Simulation summary

DFT-PBEsol gives adsorbed atomic Br on the (0001) surface of Ru (space group P63/mmc) (unreconstructed, with the B step (close-packed, with a triangular microfacet), on the vicinal (01-19) surface with terraces 10.5 Å wide on average, between A and B steps in turn, one Br per 8.1 Å of step, with Br in the terrace's middle, in an fcc hollow, bonded to 3 Ru of the terrace) (remark: converged only to about 0.04 eV) a WF shift vs. the pristine surface of -0.09 eV.